{"formula": "Se4 Te1 Zn5", "sg": "R3m", "xc": "GGA-PBEsol", "computed E_g [eV]": 0.73}
{"formula": "NbSSe", "sg": "P-3m1", "case": "Fe substituting for Nb, 1 in 8", "xc": "SevenNet-0 (machine-learned potential)", "remark": "doubtful: it includes the strain energy of another functional's geometry", "substitution energy [eV]": 2.24}
{"formula": "Al8 As1 P4 Sb3", "sg": "R3m", "case": "neutral Sb vacancy (V_Sb), 32-atom cell", "xc": "HSE", "remark": "doubtful", "net μ_spin per cell [μ_B]": 0.000, "maximum local spin moment [μ_B]": 0.000}
{"formula": "K1 S1", "sg": "P-62m", "case": "Br-for-S substitution (Br_S) (site 2 of 2), 8.33% Br", "xc": "GGA-PBE", "remark": "doubtful: the moment doesn't fit the electron count, so bands are partly filled on this k-mesh", "computed widest DOS gap near the Fermi level E_F [eV]": 1.476, "computed ε(lowest unoccupied) − ε(highest occupied) [eV]": 0.000}
{"formula": "Au1 Ga1 Zn1", "sg": "P31m", "case": "In-for-Au substitution (In_Au) (next to 6 Ga and 3 Zn), 1 in 9", "xc": "optB88-vdW", "density of electronic states g(E) within roughly 0.4 eV on either side of the Fermi level [states/eV per atom]": 0.314}
{"formula": "Mn1 O1", "sg": "R-3m", "case": "N-for-O substitution (N_O), under +4.5% of biaxial strain in the (0001) plane, 1 in 16", "xc": "GGA-PBE", "remark": "doubtful", "net μ_spin per cell [μ_B]": 0.014, "maximum local spin moment [μ_B]": 4.052}
{"formula": "MnFe2", "sg": "Fmmm", "xc": "GGA-PBE", "average volume per atom [Å³/atom]": 11.2}
{"formula": "N2 Nb1 V1", "sg": "Pmma", "case": "neutral N vacancy (Vac_N) (next to 2 Nb and 4 V), 32-atom cell", "xc": "GGA-PBE", "density of electronic states g(E) within roughly 0.4 eV on either side of the Fermi level [states/eV per atom]": 0.462}